First-principles data

Formula  Theory  Remark  ΔrE for separately adsorbed species [eV]
HCHO_ad → HCO_ad + H_ad on PtSi (011) (Si-terminated, axes b < a < c)  r²SCAN+rVV10//rev-vdW-DF2  not checked against measurements  0.43